We ran r2SCAN meta-GGA on LuMoO₃ (space group P1̄, #2) and found that its volume is 12.3 Å³ per atom.
We ran DFT (PBEsol) on the Fe₂AsP (101̄) surface (space group P2₁/m, #11) and found that its work function is 5.09 eV.
When Ga₂MoO₆ (space group P3̄1m, #162) is calculated with r2SCAN meta-GGA, the density is 6.14 g/cm³, the energy above competing phases is 91 meV/atom and the cohesive energy is 5.14 eV/atom.
When the MnTcO₃ (112̄0) surface (space group R3c, #161) is calculated with r²SCAN+U, the ionization energy is 5.06 eV.
We ran r²SCAN+U+rVV10 on NiSnO3 (space group R-3) and found that its magnetic moment is 0.00 μB per atom.
When YCr2As3 (space group P63/mcm) is calculated with r²SCAN+rVV10, the density is 5.97 g/cm³, the energy above competing phases is 169 meV/atom, the cohesive energy is 4.22 eV/atom and the states at Fermi level is 0.14 per eV per atom.
When Na₅BO₄ (space group I222, #23) is calculated with r2SCAN meta-GGA, the magnetic moment is 0.00 μB per atom.
We ran r2SCAN meta-GGA on MnRu₃Ge₆ (space group P4̄c2, #116) (nonmagnetic calculation) and found that its formation energy is -0.16 eV per atom.